First-principles data

Compound, Symmetry, System, Method, Remark, Result
anatase titanium dioxide, I41/amd, "Zn_{Ti}, net spin 2 μB at charge +2 and 1 μB at charge +1", HSE06, "the same atoms are lower as another defect; the carrier changes its orbital on the way; the host also self-traps holes; from an extrapolated curve; such barriers missed their lab check, and real ones can be far lower", "classical hole-capture energy barrier from the crossing of the configuration-coordinate curves, initial charge +1 0.08 eV"
cyclo[CH(O)CHCH2CH2CHCH]_ad + O_ad → cyclo[CH(O)CHCHCH2CHCH]_ad + OH_ad on the (100) surface of Rh, -, -, harmonic transition-state theory on RPBE//rev-vdW-DF2, -, base-10 logarithm of the per-site forward rate constant in s⁻¹ at 200 °C and unit coverages 0.6; base-10 logarithm of the per-site forward rate constant in s⁻¹ at 300 °C and unit coverages 2.7; base-10 logarithm of the per-site forward rate constant in s⁻¹ at 400 °C and unit coverages 4.2
"amorphous multicomponent oxide with In, Ga and Zn cations in a mole ratio of 5:1:3", -, "In atom (bonded to 5 O; to 6 O without the defect; 2.64 Å from the defect) at an O vacancy (charge +2; the missing O was bonded to 3 In and 1 Zn; nearest metals Zn at 2.1 Å, In at 2.5 Å, In at 2.6 Å, In at 2.8 Å and Zn at 3.1 Å)", r2SCAN, "not checked against measurements; a learned potential made the glass; includes a lasting rearrangement of the glass; without the cell's charged background, about 0.2 eV higher per unit of positive charge; with the core hole its sign may differ", initial-state In 1s binding energy relative to the average for indium in the defect-free film 0.15 eV; initial-state In 1s core-level binding energy shift relative to the same atom in the defect-free structure 0.11 eV
second transition state in the aqueous cleavage of the Si-O bond of Si(OH)2-O in the ring Si(OH)2O(SiH2O)3 (a cluster model of SiO2) by HF with H3PO4, -, "3 further explicit waters, etchant at 1 mol/L, its parts already together, associative path; at this point: Si-O breaks and H transfer", ωB97M-V/SMD//B3LYP-D4, -, bond order (Wiberg) of the Si–O linkage to the departing fragment 0.40; IAO net charge q(Si) of the central atom 1.92 e; IAO partial charge of the leaving oxygen atom -0.92 e
ordered Hf0.5Zr0.5O2, Pc, "C_{O}, on the O site with 2 Hf + 2 Zr neighbours at a mean 2.19 Å, net spin 0 μB at charge +2 and 1 μB at charge +1, in a metastable form at charge +2", DD-r²SCAN, one charge is never the lowest (negative U); such values missed their lab check, "E_rel (q = +2, from the q = +1 geometry) 1.39 eV; HR factor, q = +2, starting at the q = +1 geometry 39; effective vibrational energy ħΩ of the charge +2 state along the +2/+1 configuration coordinate 31 meV; E_rel (q = +1, from the q = +2 geometry) 1.42 eV; HR factor, q = +1, starting at the q = +2 geometry 39; effective vibrational energy ħΩ of the charge +1 state along the +2/+1 configuration coordinate 32 meV"
ordered Mg0.5Zn0.5Se, P-4m2, "Er_{Zn}, an ordered alloy, with the pure elements as reservoirs", rev-vdW-DF2 with HSE06 band edges, the guest's 4f shell is frozen; not checked against measurements, E_form (EF at midgap) -1.74 eV; stable charge state q at midgap EF 1 e
cubic diamond (carbon), -, "Be_{C}–H_{i} complex, net spin 1 μB at charge 0 and 0 μB at charge -1", HSE06, such energies were too low in their lab check, "vertical photoluminescence energy for electron capture at charge 0 4.16 eV; vertical defect-to-conduction-band transition energy, initial charge -1 4.76 eV; vertical photoluminescence energy for hole capture at charge -1 0.54 eV; vertical optical ionization energy, hole to the valence band, initial charge state 0 1.14 eV"
Ge–Si bond oxidation by aqueous H2O2/HCl in the GeH(OH)2-SiH3 cluster model of SiGe, -, "3 further explicit waters, etchant at 1 mol/L, its parts already together, multistep oxidation", r²SCAN-D4/SMD//B3LYP-D4, this method missed its lab check, "G(reactant complex) − G(separated reactants) at 25 °C 3.4 kJ/mol; ΔG(IM1) vs. separated reactants (bond intact, 25 °C) 49.2 kJ/mol; G_rel of Int2 (bond cleaved without replacement, T = 25 °C, isolated reactants as zero) 32.9 kJ/mol; ΔG‡ of TS3 (step with 3 H transfers) with respect to the separated reactants at 25 °C 35.6 kJ/mol; relative Gibbs energy of intermediate 3 (separated reactants = 0), bond broken and nothing in its place, 25 °C 6.2 kJ/mol; Gibbs energy of the fourth transition state relative to the separated reactants (Ge-O forms, O-O breaks and 2 H transfers, 25 °C) 23.6 kJ/mol"